Calculated properties

| Formula | System | Functional | Remark | Result |
|---|---|---|---|---|
| amorphous In-Ga-Zn oxide (In:Ga:Zn = 3:1:1) | O atom (bonded to 1 In, 1 Ga and 1 Zn; 2.41 Å from the defect) at an O vacancy with one H 2.2 Å away (charge -1; as H on metal; the missing O was bonded to 4 In; the metals nearest to the vacant site are In at 1.8 Å, In at 2.0 Å, In at 2.4 Å, In at 2.6 Å and In at 3.7 Å) | LAK on r2SCAN geometries | such values missed their lab check; a learned potential made the glass; it may ionize in a larger cell; metals trap two of the electrons, and in HSE06 such forms are almost never as stable as charge +1; the sign means little, as η is near 1 | oxygen-17 quadrupolar coupling C_Q -4.55 MHz |
| amorphous oxide with a metal composition of In:Ga:Zn = 1:2:1 | O atom (bonded to 1 In and 2 Ga; 3.58 Å from the defect) at interstitial H (charge -1; as H on metal; nearest metals Ga at 1.6 Å, Ga at 2.7 Å, Zn at 2.7 Å, Zn at 3.0 Å and Zn at 3.3 Å) | HSE06 on r2SCAN geometries | such values missed their lab check; a learned potential made the glass; usually not the lowest form at this charge | oxygen-17 quadrupolar coupling C_Q 5.29 MHz |
| amorphous indium-zinc oxide (1:2 In:Zn) | O atom (bonded to 2 In and 2 Zn; 2.87 Å from the defect) (the higher in coupling of 2 such) at an O vacancy holding one H (charge -1; as H on metal; the missing O was bonded to 2 In and 2 Zn; nearest metals Zn at 1.9 Å, In at 2.1 Å, Zn at 2.4 Å, In at 2.5 Å and Zn at 2.9 Å) | HSE06 on r2SCAN geometries | such values missed their lab check; a learned potential made the glass; it may ionize in a larger cell; metals trap two of the electrons, and in HSE06 such forms are almost never as stable as charge +1; includes a lasting rearrangement of the glass | oxygen-17 quadrupolar coupling C_Q 3.36 MHz |
| amorphous indium-zinc oxide (2:1 In:Zn) | O atom (bonded to 3 In and 1 Zn; 2.27 Å from the defect) at an O vacancy holding one H (charge -1; as H on metal; the missing O was bonded to 3 In and 1 Zn; nearest metals In at 1.9 Å, In at 2.1 Å, In at 2.6 Å, Zn at 2.7 Å and In at 2.9 Å) | LAK on r2SCAN geometries | such values missed their lab check; a learned potential made the glass; it may ionize in a larger cell; metals trap two of the electrons, and in HSE06 such forms are almost never as stable as charge +1 | oxygen-17 quadrupolar coupling C_Q -3.80 MHz |
| amorphous In-Ga-Zn oxide (In:Ga:Zn = 3:2:1) | O atom (bonded to 2 In and 2 Ga; to 1 In and 2 Ga without the defect; 3.93 Å from the defect) at interstitial H (charge -1; as a hydroxyl; nearest metals Ga at 2.4 Å, Ga at 2.5 Å, In at 2.6 Å, In at 2.9 Å and Ga at 3.3 Å) | HSE06 on r2SCAN geometries | such values missed their lab check; a learned potential made the glass; metals trap two of the electrons, and in HSE06 such forms are almost never as stable as charge +1 | oxygen-17 quadrupolar coupling C_Q -1.47 MHz |
| amorphous indium-gallium oxide (1:5 In:Ga) | O atom (bonded to 3 Ga; 3.68 Å from the defect) at an O vacancy holding one H (charge +1; as H on metal; the missing O was bonded to 3 Ga; nearest metals Ga at 1.7 Å, Ga at 2.1 Å, Ga at 2.2 Å, Ga at 3.4 Å and Ga at 3.6 Å) | HSE06 on r2SCAN geometries | such values missed their lab check; a learned potential made the glass; the structure isn't a minimum in HSE06 | oxygen-17 quadrupolar coupling C_Q 5.25 MHz |
| amorphous oxide with a metal composition of In:Ga:Zn = 2:1:1 | O atom (bonded to 3 In; 3.84 Å from the defect) at interstitial H (charge -1; as a hydroxyl; nearest metals In at 2.4 Å, Ga at 2.5 Å, In at 2.8 Å, In at 2.8 Å and In at 3.2 Å) | r2SCAN | such values missed their lab check; a learned potential made the glass; it may ionize in a larger cell; metals trap two of the electrons, and in HSE06 such forms are almost never as stable as charge +1; includes a lasting rearrangement of the glass | oxygen-17 quadrupolar coupling C_Q 3.73 MHz; electric-field-gradient (EFG) asymmetry η 0.79 |
| amorphous indium-gallium oxide (1:2 In:Ga) | O atom (bonded to 1 In and 2 Ga at 1.79 to 2.12 Å), no defects, quench #7 | r2SCAN with semicore states | such values missed their lab check; a learned potential made the glass | oxygen-17 quadrupolar coupling C_Q 5.00 MHz |
| amorphous oxide with a metal composition of In:Ga:Zn = 1:4:1 | O atom (bonded to 1 Ga and 2 Zn; 2.90 Å from the defect) at an O vacancy holding one H (charge +1; as H on metal; the missing O was bonded to 1 In and 2 Ga; nearest metals Ga at 1.8 Å, Ga at 1.9 Å, In at 2.4 Å, Ga at 3.2 Å and Ga at 3.5 Å) | LAK on r2SCAN geometries | such values missed their lab check; a learned potential made the glass | oxygen-17 quadrupolar coupling C_Q 5.16 MHz |
| amorphous In-Ga oxide (In:Ga = 3:1) | O atom (bonded to 4 In; 2.87 Å from the defect) at interstitial H (charge +1; as a hydroxyl; nearest metals In at 2.6 Å, In at 2.6 Å, In at 2.6 Å, In at 2.8 Å and In at 3.2 Å) | LAK on r2SCAN geometries | such values missed their lab check; a learned potential made the glass; includes a lasting rearrangement of the glass | oxygen-17 quadrupolar coupling C_Q -2.67 MHz |
| amorphous indium-zinc oxide (5:1 In:Zn) | O atom (bonded to 2 In and 2 Zn at 1.91 to 2.18 Å), no defects, quench #4 | r2SCAN with semicore states | such values missed their lab check; a learned potential made the glass; the sign means little, as η is near 1 | oxygen-17 quadrupolar coupling C_Q 2.23 MHz |
| amorphous oxide with a metal composition of In:Ga:Zn = 2:3:1 | O atom (bonded to 2 Ga and 1 Zn; 2.99 Å from the defect) at an O vacancy holding one H (charge +1; as H on metal; the missing O was bonded to 3 In; nearest metals In at 2.0 Å, In at 2.1 Å, In at 2.4 Å, Ga at 3.1 Å and Zn at 3.3 Å) | LAK on r2SCAN geometries | such values missed their lab check; a learned potential made the glass | oxygen-17 quadrupolar coupling C_Q 5.59 MHz |
| amorphous InGaZnO4 of low density (5.53 g/cm³) | O atom (bonded to 1 Ga and 3 Zn; 3.76 Å from the defect) at interstitial H (charge +1; as a hydroxyl; nearest metals Ga at 2.3 Å, Zn at 2.4 Å, Zn at 2.5 Å, Zn at 2.5 Å and Ga at 2.9 Å) | LAK on r2SCAN geometries | such values missed their lab check; a learned potential made the glass | oxygen-17 quadrupolar coupling C_Q 2.33 MHz |
| amorphous Ga-Zn oxide (Ga:Zn = 2:1) | O atom (bonded to 2 Ga and 2 Zn; 2.77 Å from the defect) at interstitial H (charge +1; as a hydroxyl; nearest metals Zn at 2.3 Å, Ga at 2.4 Å, Ga at 2.9 Å, Zn at 3.0 Å and Ga at 3.1 Å) | HSE06 on r2SCAN geometries | such values missed their lab check; a learned potential made the glass; includes a lasting rearrangement of the glass | oxygen-17 quadrupolar coupling C_Q 2.45 MHz |
| Ga₂O₃ in the amorphous phase | O atom (bonded to 3 Ga; 3.90 Å from the defect) at interstitial H (charge -1; as H on metal; nearest metals Ga at 1.6 Å, Ga at 2.5 Å, Ga at 3.0 Å, Ga at 3.2 Å and Ga at 3.3 Å) | HSE06 on r2SCAN geometries | such values missed their lab check; a learned potential made the glass; usually not the lowest form at this charge; includes a lasting rearrangement of the glass | oxygen-17 quadrupolar coupling C_Q 6.52 MHz |
| amorphous indium-gallium oxide (2:1 In:Ga) | O atom (bonded to 1 In and 2 Ga; 2.89 Å from the defect) at an O vacancy holding two H (charge 0; as two H on metals; the missing O was bonded to 1 In and 2 Ga; nearest metals Ga at 1.9 Å, Ga at 2.0 Å, In at 2.5 Å, In at 3.1 Å and In at 3.3 Å) | HSE06 on r2SCAN geometries | such values missed their lab check; a learned potential made the glass | oxygen-17 quadrupolar coupling C_Q 5.37 MHz |
| amorphous Ga-Zn oxide (Ga:Zn = 5:1) | O atom (bonded to 4 Ga; 3.88 Å from the defect) at an O vacancy holding two H (charge 0; as two H on metals; the missing O was bonded to 3 Ga; nearest metals Ga at 1.8 Å, Ga at 2.1 Å, Ga at 2.2 Å, Ga at 3.1 Å and Zn at 3.4 Å) | r2SCAN | such values missed their lab check; a learned potential made the glass | oxygen-17 quadrupolar coupling C_Q -1.63 MHz; electric-field-gradient (EFG) asymmetry η 0.77 |
| amorphous oxide with a metal composition of In:Ga:Zn = 5:1:3 | O atom (bonded to 4 In at 2.11 to 2.21 Å), no defects, quench #5 | LAK on r2SCAN geometries | such values missed their lab check; a learned potential made the glass | oxygen-17 quadrupolar coupling C_Q 2.10 MHz |
| amorphous indium-zinc oxide (1:1 In:Zn) | O atom (bonded to 2 In and 2 Zn; 3.17 Å from the defect) at interstitial H (charge +1; as a hydroxyl; nearest metals In at 2.6 Å, In at 2.6 Å, In at 2.8 Å, Zn at 2.9 Å and Zn at 3.1 Å) | HSE06 on r2SCAN geometries | such values missed their lab check; a learned potential made the glass | oxygen-17 quadrupolar coupling C_Q -2.94 MHz |
| amorphous In-Zn oxide (In:Zn = 1:5) | O atom (bonded to 2 In and 3 Zn; to 2 In and 2 Zn without the defect; 3.20 Å from the defect) at an O vacancy (charge +2; the missing O was bonded to 2 In and 2 Zn; nearest metals Zn at 2.3 Å, Zn at 2.4 Å, In at 2.4 Å, In at 2.7 Å and Zn at 2.9 Å) | r2SCAN | such values missed their lab check; a learned potential made the glass | oxygen-17 quadrupolar coupling C_Q -2.41 MHz; electric-field-gradient (EFG) asymmetry η 0.43 |
| amorphous indium-gallium oxide (1:1 In:Ga) | O atom (bonded to 2 In and 1 Ga; 3.68 Å from the defect) at interstitial H (charge +1; as a hydroxyl; nearest metals In at 2.4 Å, Ga at 2.4 Å, Ga at 2.5 Å, In at 2.6 Å and In at 3.8 Å) | LAK on r2SCAN geometries | such values missed their lab check; a learned potential made the glass | oxygen-17 quadrupolar coupling C_Q 4.84 MHz |
| amorphous Ga-Zn oxide (Ga:Zn = 1:2) | O atom (bonded to 1 Ga and 2 Zn at 1.78 to 1.96 Å), defect-free, quenched sample 5 | r2SCAN with semicore states | such values missed their lab check; a learned potential made the glass; the sign means little, as η is near 1 | oxygen-17 quadrupolar coupling C_Q -4.52 MHz |
| amorphous In-Ga-Zn oxide (In:Ga:Zn = 1:3:6) | O atom (bonded to 3 Zn; 3.77 Å from the defect) at an O vacancy (charge 0; the missing O was bonded to 1 Ga and 3 Zn; nearest metals Ga at 1.6 Å, Zn at 1.6 Å, Zn at 2.1 Å, Zn at 2.4 Å and Ga at 3.4 Å) | LAK on r2SCAN geometries | such values missed their lab check; a learned potential made the glass | oxygen-17 quadrupolar coupling C_Q 2.12 MHz |
| amorphous Ga-Zn oxide (Ga:Zn = 1:1) | O atom (bonded to 2 Ga and 1 Zn; 2.76 Å from the defect) at an O vacancy with one H 2.8 Å away (charge -1; as H on metal; the missing O was bonded to 2 Ga and 1 Zn; the metals nearest to the vacant site are Ga at 1.5 Å, Zn at 1.9 Å, Ga at 2.1 Å, Zn at 3.3 Å and Ga at 3.4 Å) | r2SCAN | such values missed their lab check; a learned potential made the glass; metals trap two of the electrons | oxygen-17 quadrupolar coupling C_Q 5.04 MHz; electric-field-gradient (EFG) asymmetry η 0.61 |